Relaxed structures from a DFT study of interstitial In near the interface of amorphous Al2O3 on amorphous InGa3Zn2O8

They can include metastable forms and reference structures, such as a clean host or a free molecule. Learned potentials proposed many of the starting structures, and made any amorphous part.

A periodic cell (Al52Ga30In11O158Zn20, charge +2, net moment 1 μB), relaxed in r2SCAN:
271
Lattice="11 0 0 0 11 0 0 0 25.3497" pbc="T T T"
Ga 8.32 3.936 0.25
O 7.857 9.384 0.186
O 0.275 9.926 0.277
In 2.504 3.916 0.437
Zn 7.527 0.318 0.633
O 5.573 7.216 0.635
Zn 3.58 0.695 0.674
Ga 5.527 5.255 0.924
Ga 9.579 9.108 0.905
Ga 3.449 7.373 0.961
O 3.675 5.494 1.134
O 8.963 5.504 1.075
O 5.812 3.215 1.179
In 0.004 6.215 1.226
O 1.529 7.756 1.163
O 8.989 2.849 1.59
O 2.994 2.302 1.676
Zn 10.938 2.885 1.71
O 3.29 10.118 1.721
O 0.366 1.002 1.772
Zn 1.436 9.724 1.9
O 9.002 10.563 2.107
O 6.298 0.366 2.158
O 0.811 4.487 2.311
O 9.893 7.812 2.307
Ga 6.065 2.108 2.588
O 6.024 5.535 2.749
Zn 8.318 6.423 2.702
O 3.959 7.837 2.751
O 7.275 8.023 3.025
Ga 10.291 0.378 3.168
Zn 8.735 3.666 3.276
Ga 5.65 7.308 3.301
Ga 3.873 9.885 3.434
In 7.326 10.034 3.444
Ga 2.841 2 3.456
O 0.408 9.851 3.629
O 4.669 2.549 3.837
O 7.29 2.469 3.939
Zn 4.799 4.583 3.856
O 0.972 6.731 3.861
Ga 10.731 8.087 3.945
Ga 1.302 4.829 4.067
O 2.881 0.34 4.158
O 10.037 1.917 4.249
O 8.781 5.273 4.237
Zn 2.819 7.145 4.255
O 5.452 9.781 4.372
O 1.787 2.968 4.573
O 3.158 5.234 4.684
O 8.744 10.709 4.888
O 2.995 8.891 5.039
O 5.258 7.23 5.147
Ga 8.365 1.549 5.195
Zn 1.641 10.309 5.18
Ga 5.561 2.464 5.51
O 5.947 4.282 5.578
O 10.11 8.035 5.65
Zn 10.758 2.945 5.849
O 0.596 4.741 5.837
Ga 4.668 8.838 5.925
O 6.711 1.145 6.085
In 7.885 5.013 6.122
Zn 4.876 5.85 6.366
O 8.793 2.918 6.479
In 2.511 3.843 6.504
Zn 10.837 6.385 6.569
O 4.134 2.434 6.723
In 9.295 9.644 6.692
O 0.702 10.251 6.833
O 4.64 10.37 7.012
O 7.27 9.174 7.218
Ga 6.42 10.79 7.323
O 1.005 2.493 7.438
O 9.252 5.791 7.431
O 6.406 5.964 7.626
O 1.294 7.087 7.667
O 3.737 5.082 7.774
O 4.325 7.967 7.799
Zn 1.534 0.641 7.872
O 9.025 0.335 8.008
Ga 0.939 8.801 8.033
Ga 4.527 1.825 8.403
In 8.108 2.217 8.465
Zn 2.949 6.729 8.609
O 6.212 1.093 8.682
In 6.395 7.8 8.676
O 10.17 9.005 8.703
Ga 3.99 9.686 8.693
Ga 5.449 4.721 8.832
O 3.246 0.64 8.882
O 7.151 3.962 9.149
Zn 8.759 5.167 9.113
Ga 0.391 2.754 9.201
O 2.201 9.389 9.209
O 9.692 3.319 9.563
O 0.4 0.885 9.707
O 4.553 3.182 9.651
O 5.615 9.57 9.651
Ga 9.75 10.918 9.728
O 1.674 3.901 9.87
O 8.009 7.123 9.978
O 5.242 6.04 10.133
Ga 9.635 8.026 10.188
Zn 2.296 0.044 10.534
Zn 6.402 0.172 10.531
O 8.303 1.001 10.482
O 10.472 6.464 10.706
O 2.584 6.941 10.711
Ga 3.159 3.208 10.81
Zn 6.935 5.87 11.175
O 9.909 9.623 11.198
In 1.216 5.387 11.281
O 2.436 1.718 11.562
In 9.124 2.579 11.636
O 3.261 9.809 11.65
Ga 4.249 6.413 11.721
O 3.342 4.637 12.032
O 5.436 0.746 12.1
Ga 2.32 8.349 12.065
O 10.695 3.922 12.155
O 7.97 4.5 12.152
O 5.945 7.002 12.377
In 9.522 5.91 12.483
O 10.267 1.071 12.742
Ga 1.117 1.482 12.81
Ga 10.656 10.004 12.938
O 0.694 8.358 13.01
O 3.43 7.331 13.147
Zn 4.523 10.165 13.057
Ga 6.101 1.784 13.388
O 0.566 5.806 13.393
O 1.332 10.814 13.527
O 7.981 2.159 13.649
O 5.827 3.583 13.587
O 8.484 7.235 13.66
Ga 6.761 7.984 13.694
Zn 3.996 4.155 13.782
O 1.341 2.845 13.929
Al 7.607 4.028 13.895
O 6.365 9.816 13.884
Al 0.144 4.138 13.96
Al 0.742 7.246 14.428
O 9.43 4.293 14.528
O 9.63 10.108 14.484
Ga 9.296 0.989 14.658
O 3.45 9.421 14.715
O 7.25 5.388 14.986
Al 3.75 7.617 14.995
O 5.432 1.3 15.105
O 4.099 5.685 15.085
Al 2.048 10.416 15.143
O 5.707 7.532 15.208
O 2.088 6.905 15.432
Al 6.336 10.762 15.413
O 3.221 3.415 15.516
Al 8.729 6.496 15.484
O 10.362 7.3 15.463
O 10.452 2.066 15.733
Al 1.463 2.554 15.748
O 0.791 4.347 15.747
Al 5.701 5.737 15.803
O 7.929 0.382 15.926
O 2.223 0.983 15.91
Al 2.494 5.164 15.865
Al 9.892 8.987 15.974
O 0.691 9.563 15.972
O 8.211 8.197 16.09
Al 4.714 2.649 16.174
Al 9.735 3.664 16.373
O 5.692 4.065 16.615
O 5.673 9.729 16.637
Al 6.601 8.165 16.791
O 8.079 2.909 16.894
O 8.96 5.264 16.905
O 3.961 7.705 17.059
Al 7.299 4.471 17.337
O 6.573 6.347 17.302
O 2.839 10.223 17.441
Al 7.931 1.252 17.488
O 4.293 1.859 17.648
O 2.566 5.26 17.608
Al 4.27 9.333 17.61
O 1.542 2.591 17.691
Al 1.114 9.623 17.704
Al 2.653 1.028 17.846
O 10.189 9.165 18.047
O 10.353 3.522 18.148
Al 2.776 6.933 18.128
O 1.402 8.005 18.291
O 6.553 0.61 18.368
O 9.406 0.883 18.399
Al 1.202 4.34 18.381
O 0.92 0.236 18.501
Al 10.95 1.848 18.499
O 6.871 8.514 18.529
O 0.166 5.77 18.577
Al 9.497 5.101 18.928
Al 7.282 6.803 18.989
Al 10.757 7.466 18.976
O 7.564 4.759 19.087
O 9.023 6.89 19.125
Al 5.146 1.532 19.212
Al 9.537 10.337 19.301
O 4.631 9.359 19.386
Al 6.453 9.995 19.547
O 3.325 0.917 19.647
O 3.501 6.778 19.723
O 1.926 4.252 20.07
O 0.527 1.936 20.189
O 6.025 2.823 20.166
O 6.003 6.403 20.15
O 8.077 10.266 20.23
Al 1.099 0.191 20.413
Al 6.196 4.628 20.529
Al 4.916 7.79 20.532
O 5.604 0.378 20.593
O 9.868 4.726 20.644
O 2.162 9.744 20.558
O 0.208 7.506 20.699
O 10.55 10.35 20.712
Al 3.827 10.497 20.694
Al 3.004 5.487 20.814
Al 1.362 3.022 21.243
O 6.294 8.823 21.192
O 4.421 4.569 21.358
Al 6.646 1.687 21.546
Al 0.111 5.832 21.541
Al 1.762 8.184 21.509
O 3.692 8.266 21.799
O 8.333 2.373 21.93
O 1.879 6.288 21.909
Al 7.676 9.669 21.865
O 7.255 4.871 22.013
Al 8.932 4.225 22.076
O 1.071 0.47 22.216
O 2.744 2.471 22.255
O 0.478 3.995 22.384
Al 10.691 10.248 22.547
O 3.928 10.938 22.501
O 7.039 0.144 22.723
Al 4.196 3.392 22.664
O 9.151 9.102 22.683
O 5.677 2.45 22.847
O 9.836 5.992 22.799
Al 2.52 0.854 23.045
O 0.881 8.89 23.01
O 5.068 6.426 23.291
Al 6.633 5.788 23.4
Al 4.258 7.929 23.423
Al 9.319 7.5 23.515
Al 5.41 10.839 23.505
Al 8.763 1.764 23.553
O 10.057 0.573 23.88
O 9.321 3.612 23.907
O 7.625 7.163 23.944
O 5.489 9.138 24.003
Al 0.095 3.994 24.067
O 4.097 3.508 24.427
O 2.951 8.056 24.588
O 2.135 0.573 24.698
Al 5.742 2.59 24.755
O 6.697 4.637 24.801
Al 1.121 8.441 24.759
O 5.168 0.857 24.918
O 7.565 1.954 24.855
O 0.967 5.203 24.975
O 10.335 7.739 24.955
Al 6.644 8.226 25.011
O 0.573 2.636 25.097
Al 0.444 0.779 25.255

A periodic cell (Al52Ga30In11O158Zn20, charge +2, net moment 1 μB), relaxed in r2SCAN:
271
Lattice="11 0 0 0 11 0 0 0 25.3497" pbc="T T T"
O 7.845 9.382 0.211
Ga 8.319 3.9 0.259
O 0.271 9.924 0.283
In 2.507 3.916 0.433
Zn 7.484 0.311 0.62
Zn 3.603 0.681 0.671
O 5.585 7.219 0.705
Ga 5.528 5.254 0.941
Ga 9.572 9.11 0.911
Ga 3.433 7.365 0.993
O 8.947 5.473 1.099
O 5.807 3.21 1.199
O 3.673 5.487 1.159
In 10.979 6.207 1.216
O 1.51 7.745 1.189
O 8.995 2.823 1.61
O 2.996 2.295 1.664
Zn 10.938 2.887 1.699
O 3.288 10.112 1.728
O 0.374 1.004 1.779
Zn 1.435 9.72 1.897
O 8.983 10.559 2.118
O 6.266 0.355 2.156
O 0.799 4.49 2.304
O 9.861 7.796 2.304
Ga 6.038 2.095 2.601
Zn 8.294 6.401 2.712
O 6.003 5.518 2.781
O 3.931 7.833 2.784
Ga 10.274 0.388 3.148
O 7.262 7.996 3.092
Zn 8.711 3.639 3.285
Ga 5.625 7.291 3.32
Ga 2.809 1.991 3.436
Ga 3.858 9.874 3.443
In 7.294 10.018 3.426
O 0.371 9.839 3.602
O 4.635 2.531 3.843
Zn 4.756 4.561 3.852
O 0.952 6.729 3.892
Ga 10.704 8.078 3.93
O 7.259 2.45 3.954
Ga 1.276 4.824 4.056
O 2.861 0.338 4.151
O 9.988 1.879 4.272
O 8.75 5.244 4.254
Zn 2.795 7.15 4.303
O 5.428 9.792 4.389
O 1.757 2.958 4.553
O 3.124 5.224 4.7
O 8.657 10.689 4.907
O 2.966 8.903 5.073
Zn 1.595 10.311 5.124
Ga 8.303 1.523 5.22
O 5.204 7.233 5.168
Ga 5.491 2.438 5.528
O 5.883 4.256 5.588
O 10.064 8.015 5.63
Zn 10.7 2.926 5.826
O 0.538 4.706 5.81
Ga 4.659 8.861 5.947
O 6.653 1.149 6.133
In 7.815 4.981 6.116
Zn 4.812 5.836 6.363
O 8.743 2.889 6.508
In 2.458 3.851 6.493
Zn 10.746 6.332 6.509
O 4.053 2.425 6.727
In 9.15 9.582 6.654
O 0.565 10.293 6.722
O 4.597 10.385 7.048
O 7.133 9.119 7.19
O 0.947 2.476 7.41
O 9.183 5.764 7.423
Ga 6.386 10.791 7.39
O 6.33 5.926 7.633
O 1.234 7.043 7.561
Zn 1.54 0.631 7.685
O 3.659 5.091 7.78
O 4.269 7.972 7.831
Ga 0.832 8.768 7.816
O 8.774 0.256 8.029
Ga 4.437 1.826 8.414
In 8.009 2.229 8.492
Zn 2.857 6.759 8.575
O 10.091 8.938 8.566
O 6.12 1.113 8.723
In 6.287 7.772 8.687
Ga 3.908 9.701 8.716
O 3.124 0.663 8.858
Ga 5.365 4.727 8.851
O 2.074 9.395 8.969
Zn 8.659 5.138 9.1
Ga 0.321 2.735 9.157
O 7.063 3.959 9.217
O 4.469 3.195 9.649
O 9.633 3.305 9.56
O 0.217 0.868 9.668
O 5.557 9.591 9.668
Ga 9.574 10.9 9.709
O 1.617 3.848 9.863
O 7.922 7.034 9.899
Ga 9.538 7.926 10.002
O 5.185 6.066 10.149
Zn 1.879 10.994 10.303
O 8.232 1.02 10.538
Zn 6.333 0.185 10.56
O 10.425 6.476 10.705
O 2.497 6.957 10.724
Ga 3.096 3.192 10.831
O 9.692 9.518 11.05
In 1.147 5.366 11.241
Zn 6.886 5.848 11.198
O 3.03 9.825 11.311
O 2.416 1.638 11.536
In 9.199 2.56 11.663
Ga 4.189 6.482 11.719
O 5.331 1.014 12.027
O 3.311 4.654 12.039
Ga 2.192 8.416 12.026
O 10.755 3.912 12.155
O 8.059 4.581 12.169
O 5.915 6.984 12.419
Zn 3.721 0.137 12.531
In 9.508 6.027 12.546
O 10.31 1.067 12.826
Ga 1.122 1.37 12.876
Ga 9.865 9.279 12.897
O 3.394 7.51 13.114
O 8.596 7.85 13.051
O 0.607 8.414 13.071
Ga 6.164 1.85 13.385
O 0.496 5.825 13.413
Ga 6.734 8.199 13.546
O 8.02 2.164 13.588
O 5.937 3.676 13.629
O 2.032 10.933 13.558
Zn 4.069 4.171 13.746
O 6.629 10.004 13.776
Al 7.736 4.061 13.899
O 1.367 2.784 13.956
Al 0.185 4.105 13.963
Al 0.737 7.235 14.463
O 9.719 10.089 14.52
Ga 9.427 0.983 14.625
O 9.492 4.087 14.581
O 7.503 5.647 14.786
Al 3.786 7.549 14.922
O 4.206 5.721 15.022
O 5.517 1.357 15.093
O 5.786 7.624 15.126
O 3.472 9.327 15.195
Al 2.104 10.459 15.242
Al 6.482 10.827 15.312
O 2.127 6.862 15.389
O 10.301 7.314 15.441
O 3.313 3.441 15.495
Al 5.88 5.814 15.64
O 0.879 4.342 15.741
O 10.554 1.983 15.831
Al 1.526 2.555 15.786
O 8.049 0.424 15.911
Al 2.578 5.156 15.876
Al 8.706 6.554 15.887
O 2.317 1.003 16.034
O 0.732 9.62 16.04
O 8.259 8.296 16.134
Al 9.951 9.048 16.053
Al 4.813 2.696 16.162
Al 9.778 3.567 16.406
O 5.849 4.141 16.46
O 5.786 9.824 16.553
Al 6.611 8.246 16.799
Al 4.142 9.377 16.883
O 8.111 2.876 16.956
O 9.019 5.172 16.96
O 4.133 7.641 17.065
O 6.794 6.384 17.166
Al 7.339 4.419 17.409
Al 7.987 1.212 17.51
O 2.651 5.294 17.617
O 2.906 10.252 17.623
O 4.383 1.966 17.665
O 1.612 2.628 17.742
Al 1.189 9.649 17.795
Al 2.742 1.08 17.922
O 10.25 9.163 18.081
O 10.387 3.495 18.18
Al 2.913 6.974 18.161
O 1.47 7.984 18.255
O 6.59 0.61 18.37
O 9.444 0.859 18.444
Al 1.296 4.357 18.404
Al 10.994 1.841 18.535
O 6.908 8.523 18.526
O 0.958 0.26 18.563
O 0.214 5.75 18.569
Al 9.555 5.078 18.946
Al 7.327 6.834 18.994
Al 10.836 7.449 18.973
O 7.584 4.793 19.113
O 9.081 6.885 19.056
Al 5.211 1.557 19.229
Al 9.543 10.313 19.341
O 4.701 9.363 19.531
Al 6.428 10.007 19.518
O 3.421 0.982 19.669
O 3.516 6.794 19.782
O 1.968 4.271 20.104
O 6.01 6.426 20.108
O 0.55 1.945 20.235
O 6.057 2.876 20.171
O 8.068 10.207 20.23
Al 1.081 0.195 20.469
O 5.696 0.43 20.625
Al 6.199 4.671 20.557
Al 4.941 7.85 20.562
O 2.17 9.769 20.579
O 9.884 4.747 20.665
O 0.252 7.504 20.695
Al 3.857 10.504 20.66
O 10.541 10.351 20.758
Al 3.024 5.516 20.869
Al 1.392 3.039 21.268
O 4.445 4.599 21.404
O 6.342 8.739 21.352
Al 6.67 1.723 21.55
Al 1.797 8.192 21.537
Al 0.13 5.84 21.573
O 8.35 2.393 21.935
O 3.679 8.231 21.855
Al 7.696 9.665 21.887
O 7.267 4.903 22.033
O 1.88 6.286 21.962
Al 8.943 4.24 22.1
O 1.075 0.463 22.262
O 2.761 2.469 22.278
O 0.486 4.001 22.398
O 3.961 10.94 22.488
Al 10.697 10.236 22.59
Al 4.212 3.395 22.68
O 9.169 9.1 22.719
O 7.104 0.164 22.772
O 9.839 5.999 22.814
O 5.702 2.47 22.86
O 0.892 8.881 23.033
Al 2.549 0.839 23.053
Al 6.639 5.79 23.435
O 5.069 6.418 23.395
Al 8.736 1.726 23.548
Al 9.313 7.498 23.538
Al 4.263 7.929 23.465
Al 5.44 10.832 23.498
O 10.055 0.567 23.902
O 9.323 3.61 23.921
O 7.634 7.152 23.998
Al 0.093 3.982 24.077
O 5.475 9.148 24.062
O 4.104 3.506 24.442
O 2.951 8.052 24.63
O 2.152 0.56 24.708
Al 5.749 2.603 24.766
O 6.696 4.621 24.822
Al 1.124 8.43 24.777
O 5.19 0.859 24.914
O 7.572 1.969 24.877
O 0.962 5.197 24.981
O 10.334 7.733 24.973
Al 6.633 8.217 25.041
O 0.586 2.628 25.102
Al 0.455 0.776 25.254

A periodic cell (Al52Ga30In11O158Zn20, charge +3), relaxed in r2SCAN:
271
Lattice="11 0 0 0 11 0 0 0 25.3497" pbc="T T T"
Ga 8.348 3.875 0.215
O 7.85 9.379 0.225
O 0.271 9.913 0.288
In 2.512 3.909 0.425
Zn 7.519 0.319 0.677
Zn 3.596 0.681 0.664
O 5.597 7.215 0.726
Ga 5.538 5.242 0.944
Ga 9.576 9.098 0.913
Ga 3.437 7.349 0.996
O 8.944 5.442 1.131
O 5.795 3.195 1.208
O 3.682 5.475 1.171
In 10.97 6.191 1.21
O 1.513 7.729 1.197
O 8.978 2.796 1.605
O 2.988 2.293 1.668
Zn 10.925 2.883 1.676
O 3.287 10.123 1.74
O 0.377 1.001 1.768
Zn 1.44 9.707 1.891
O 8.98 10.55 2.138
O 6.264 0.344 2.179
O 0.778 4.48 2.32
O 9.86 7.788 2.313
Ga 6.03 2.086 2.607
Zn 8.295 6.404 2.71
O 6.002 5.504 2.792
O 3.929 7.833 2.79
Ga 10.289 0.387 3.131
O 7.261 7.984 3.129
Zn 8.674 3.663 3.241
Ga 5.62 7.277 3.316
Ga 2.797 1.981 3.435
Ga 3.857 9.879 3.449
In 7.288 10.004 3.445
O 0.369 9.833 3.601
Zn 4.737 4.551 3.837
O 4.626 2.526 3.851
O 0.944 6.72 3.926
Ga 10.701 8.075 3.935
O 7.249 2.45 3.969
Ga 1.262 4.816 4.063
O 2.858 0.336 4.171
O 9.996 1.84 4.291
O 8.756 5.235 4.257
Zn 2.792 7.142 4.295
O 5.417 9.8 4.413
O 1.749 2.944 4.566
O 3.119 5.21 4.708
O 8.616 10.675 4.95
O 2.948 8.892 5.084
Zn 1.581 10.301 5.12
Ga 8.309 1.52 5.215
O 5.191 7.232 5.172
Ga 5.501 2.442 5.522
O 5.887 4.258 5.595
O 10.078 8.023 5.647
Zn 10.718 2.906 5.81
O 0.543 4.692 5.829
Ga 4.634 8.853 5.945
In 7.821 4.967 6.104
O 6.663 1.173 6.17
Zn 4.816 5.826 6.358
O 8.757 2.883 6.512
In 2.467 3.839 6.484
Zn 10.747 6.325 6.502
O 4.067 2.424 6.735
In 9.155 9.582 6.673
O 0.566 10.289 6.732
O 4.583 10.368 7.059
O 7.145 9.127 7.235
O 0.958 2.462 7.423
O 9.177 5.763 7.417
Ga 6.366 10.784 7.374
O 6.325 5.925 7.644
O 1.219 7.028 7.591
Zn 1.561 0.618 7.68
O 3.661 5.081 7.779
Ga 0.83 8.759 7.817
O 4.26 7.964 7.852
O 8.818 0.26 8.05
Ga 4.447 1.821 8.418
In 8.009 2.207 8.473
Zn 2.854 6.743 8.567
O 10.093 8.92 8.574
O 6.121 1.089 8.734
In 6.278 7.767 8.692
Ga 3.903 9.69 8.734
Ga 5.36 4.722 8.848
O 3.13 0.664 8.863
O 2.063 9.409 8.967
Zn 8.621 5.124 9.072
Ga 0.319 2.732 9.156
O 7.052 3.929 9.191
O 9.628 3.298 9.556
O 0.217 0.881 9.707
O 4.466 3.192 9.651
O 5.547 9.571 9.693
Ga 9.582 10.91 9.733
O 1.605 3.853 9.871
O 7.924 7.02 9.893
Ga 9.536 7.916 10.007
O 5.187 6.05 10.157
Zn 1.884 0.006 10.306
O 8.231 1.023 10.548
Zn 6.329 0.174 10.563
O 10.423 6.491 10.743
O 2.489 6.951 10.721
Ga 3.09 3.195 10.826
O 9.682 9.516 11.048
In 1.143 5.371 11.248
Zn 6.887 5.866 11.211
O 3.029 9.822 11.304
O 2.422 1.642 11.534
In 9.206 2.567 11.657
Ga 4.185 6.48 11.717
O 5.329 1.006 12.023
O 3.302 4.654 12.033
Ga 2.193 8.416 12.024
O 10.752 3.922 12.152
O 8.062 4.599 12.151
O 5.907 7.003 12.41
Zn 3.724 0.127 12.535
In 9.518 6.016 12.585
O 10.318 1.08 12.812
Ga 1.13 1.373 12.878
Ga 9.864 9.269 12.892
O 8.597 7.841 13.027
O 3.389 7.504 13.107
O 0.604 8.41 13.056
Ga 6.165 1.857 13.37
O 0.514 5.827 13.407
Ga 6.737 8.201 13.547
O 2.031 10.927 13.548
O 8.021 2.179 13.558
O 5.933 3.684 13.595
Zn 4.065 4.173 13.745
O 6.645 10.007 13.76
O 1.385 2.794 13.942
Al 7.729 4.07 13.883
Al 0.194 4.105 13.966
Al 0.743 7.241 14.464
O 9.724 10.092 14.503
Ga 9.431 0.985 14.612
O 9.492 4.109 14.555
O 7.504 5.661 14.761
Al 3.792 7.552 14.919
O 4.212 5.725 15.011
O 5.526 1.364 15.074
O 5.788 7.631 15.117
O 3.482 9.332 15.177
Al 2.109 10.459 15.238
Al 6.49 10.831 15.297
O 2.132 6.866 15.386
O 10.291 7.312 15.416
O 3.32 3.446 15.489
Al 5.886 5.822 15.631
O 0.886 4.347 15.73
O 10.555 1.999 15.796
Al 1.535 2.561 15.78
O 8.056 0.433 15.893
Al 2.584 5.161 15.874
Al 8.694 6.56 15.895
O 2.317 1.006 16.02
Al 9.954 9.05 16.046
O 0.738 9.612 16.023
O 8.26 8.31 16.12
Al 4.821 2.7 16.153
Al 9.779 3.57 16.402
O 5.862 4.147 16.441
O 5.793 9.833 16.539
Al 6.617 8.257 16.797
O 8.113 2.873 16.945
O 9.021 5.168 16.945
Al 4.15 9.382 16.868
O 6.814 6.395 17.146
O 4.143 7.646 17.054
Al 7.346 4.416 17.404
Al 7.994 1.21 17.503
O 4.389 1.962 17.648
O 2.661 5.296 17.613
O 2.908 10.251 17.603
O 1.617 2.628 17.733
Al 1.192 9.646 17.784
Al 2.746 1.077 17.915
O 10.258 9.162 18.062
O 10.384 3.486 18.172
Al 2.927 6.977 18.158
O 1.478 7.979 18.238
O 6.597 0.609 18.365
O 9.453 0.852 18.432
Al 1.312 4.354 18.408
Al 0 1.841 18.54
O 6.917 8.529 18.522
O 0.968 0.258 18.557
O 0.22 5.737 18.57
Al 9.561 5.068 18.96
Al 7.342 6.839 18.989
O 9.095 6.883 19.045
Al 10.851 7.439 18.965
O 7.586 4.806 19.104
Al 5.214 1.554 19.213
Al 9.556 10.305 19.33
O 4.716 9.377 19.535
Al 6.442 10.013 19.524
O 3.447 0.972 19.656
O 3.53 6.796 19.778
O 6.046 2.905 20.134
O 1.984 4.265 20.102
O 6.025 6.446 20.108
O 0.564 1.94 20.235
O 8.085 10.198 20.226
Al 1.087 0.188 20.468
O 5.737 0.453 20.639
Al 6.202 4.696 20.556
Al 4.947 7.859 20.564
O 2.179 9.765 20.574
O 9.879 4.723 20.674
O 0.272 7.501 20.68
O 10.552 10.339 20.749
Al 3.859 10.5 20.664
Al 3.034 5.517 20.867
Al 1.396 3.04 21.272
O 4.456 4.606 21.409
O 6.342 8.763 21.357
Al 6.655 1.798 21.492
Al 1.808 8.181 21.534
Al 0.137 5.837 21.569
O 8.336 2.367 21.946
O 3.69 8.232 21.857
Al 7.725 9.642 21.877
O 7.267 4.891 22.033
O 1.891 6.285 21.958
Al 8.948 4.216 22.133
O 1.086 0.447 22.261
O 2.769 2.46 22.272
O 0.502 4.009 22.4
O 3.981 10.938 22.485
Al 10.715 10.21 22.582
Al 4.213 3.393 22.679
O 9.185 9.077 22.706
O 7.191 0.152 22.828
O 9.855 6.032 22.786
O 5.701 2.454 22.85
O 0.906 8.865 23.034
Al 2.558 0.831 23.051
Al 6.648 5.777 23.444
O 5.084 6.424 23.408
Al 8.558 1.436 23.465
Al 9.32 7.49 23.541
Al 4.271 7.931 23.469
Al 5.456 10.835 23.504
O 10.031 0.501 23.876
O 9.318 3.72 23.927
O 7.643 7.139 24.014
Al 0.081 3.975 24.074
O 5.489 9.15 24.063
O 4.109 3.5 24.439
O 2.961 8.049 24.64
O 2.147 0.551 24.704
Al 5.754 2.603 24.772
O 6.687 4.598 24.827
Al 1.129 8.416 24.779
O 5.186 0.862 24.913
O 7.577 1.942 24.87
O 0.969 5.178 24.99
O 10.337 7.722 24.983
Al 6.639 8.211 25.047
O 0.566 2.61 25.09
Al 0.443 0.765 25.234
